First-principles data

## Al5P2Sb3 (space group R3m), neutral missing P atom (site 1 of 2), 70-atom cell, from the pure elements
r²SCAN+D3(BJ)-ATM results
remark: doubtful
E_f: 4.1 eV